DFT results

compound; space group; functional; lattice parameter a [Å]; unit-cell edge length b [Å]; c [Å]; mass per unit volume [g/cm^3]; average distance from each atom to its closest neighbor [Å]; β (conventional cell) [degrees]
SnSiO4; P21; PBE; 5.290; 4.913; 7.734; 3.483; 1.745; 90.05